First-principles data

r²SCAN run on rutile TiO2 in P42/mnm, F on O's site next to a vacancy of Ti, charge -3 finished: Bader charge of one Ti atom 4.5 Å from the defect center = 2.30 e
HSE run on N dangling bond backed by three Ga, with the N replaced by Se, near the SiO₂/polar Al₀.₂₅Ga₀.₇₅N interfaces, in the Al₀.₂₅Ga₀.₇₅N, 1.1 Å away from interface 2 with SiO₂, nitrogen face (000-1) (remark: one site in one model; the defect moves or rebonds away from this site) finished: total spin moment in charge state +2 = 0.00 Bohr magnetons, d_min of the Se atom (bond to O, q = +2) = 1.758 Å, IAO partial charge on Se (charge state +2) = 0.56 e
RPBE on rescaled rev-vdW-DF2 geometries run on In in place of one N atom 2.4 Å below the N-terminated ε-TaN(10-11) surface (remark: the same calculation in rev-vdW-DF2 missed its lab check on pure metals; metastable, as a structure with a displaced host atom lies over 1 eV lower) finished: substitutional formation energy of In on the N site, referenced to InH₃(g) − 3/2 H₂ for In and NH₃(g) − 3/2 H₂ for N = 7.51 eV
r²SCAN run on amorphous Ga-Zn oxide (Ga:Zn = 2:1), Zn atom (bonded to 4 O; 2.44 Å from the defect) at interstitial H (charge -1; as a hydroxyl; nearest metals Ga at 2.4 Å, Zn at 2.4 Å, Zn at 2.5 Å, Ga at 3.0 Å and Ga at 3.4 Å) (remark: such values missed their lab check; a learned potential made the glass; metals trap two of the electrons; includes a lasting rearrangement of the glass) finished: C_Q(⁶⁷Zn) = -18.7 MHz, electric field gradient asymmetry parameter = 0.40
harmonic transition-state theory on r²SCAN+rVV10//rev-vdW-DF2 run on decomposition of SiH₃F* into SiH₃* and F* over Ni/Si-terminated NiSi(010) (lattice constants ordered b < a < c) (remark: the same calculation in rev-vdW-DF2 missed its lab check on barriers; a pose with a barely broken bond is lower) finished: log10 of the reverse rate coefficient in s⁻¹ per surface site at 300 °C, for unit coverages of the reacting species = 2.1
rev-vdW-DF2 run on Al(CH₃)₂Cl* → Al(CH₃)Cl* + CH₃* on Al₃Ta(110) with Al termination and a N(CH₃)₂ precoverage of 3.6 per nm², surface cell area 1.4 nm² (remark: the layer rearranges into a higher form than its reference, and a lower one may exist) finished: Al-C bond length in the transition state (breaking bond) = 2.54 Å, magnitude of the imaginary vibrational wavenumber at the saddle point, slab kept rigid = 82 cm-1, Bader charge on the adsorbate in the transition state (net) = -1.00 e, ZPE correction to Ea,fwd = -0.04 eV
r²SCAN run on Rh interstitial in a-GeSe₂, ground-state site in each structural model, averaged over models (remark: not checked against measurements; a learned potential made the glass; the guest binds to a flaw of the glass in some cells; a charge between them is left out, as it didn't stay on the guest; inside a band) finished: (+3/+1) level relative to the valence band maximum = -0.82 eV
r²SCAN with semicore states run on amorphous GaZnO_x (Ga/Zn = 5/1), O atom (bonded to 3 Ga at 1.87 to 1.98 Å), quenched structure 6, no defects (remark: such values missed their lab check; a learned potential made the glass) finished: NQCC C_Q for ¹⁷O = 4.40 MHz